Calculated properties

Q: What does PBEsol+DMFT at 600 K with a fixed double counting, paramagnetic give for CNbV₂ [Cmcm]?
A: The DMFT-calculated electronic gap of the paramagnet is 0.0 eV, the effective mass enhancement from dynamical mean-field theory is 1.19, the γ per formula unit (DMFT) is 5.6 mJ/(mol K²), the maximum root-mean-square z component of the instantaneous local moment in DMFT is 1.79 μ_B and the maximum single-axis long-lived local moment of the paramagnetic phase from DMFT is 0.12 μ_B.

Task: estimate the r²SCAN+DMFT at 600 K with a fixed double counting, paramagnetic result for MnORuZr₄ [F4̄3m] (double counting: fixed, bands: r2scan, kelvin: 600).
Answer: DMFT-calculated electronic gap of the paramagnet 0.0 eV, effective mass enhancement from dynamical mean-field theory 1.38, γ per formula unit (DMFT) 12.2 mJ/(mol K²), DMFT persistent local moment 0.89 μ_B and DMFT local moment μ_loc (instantaneous) 2.36 μ_B